Computed values

SevenNet-0 (machine-learned potential) predicts that HfZrTi2O8 (space group Pmmm) (remark: doubtful: the cell and its end members may not have kept one structure) has an energy of mixing from HfTiO4 and ZrTiO4 in the Pmmm structure of 0.679 meV/atom.